{"formula": "GaAlAs2", "sg": "P3m1, No. 156", "case": "V_Al^{0} center (site 1 of 4), calculated in a cell of 48 atoms", "xc": "HSE06", "remark": "doubtful: the moment doesn't fit the electron count, so bands are partly filled on this k-mesh", "calculated widest gap in the density of states around E_F [eV]": 0.813, "calculated E_LUMO − E_HOMO [eV]": 0.000, "net spin magnetization integrated over the cell [μB]": 1.989, "highest spin moment of any atom [μB]": 0.311}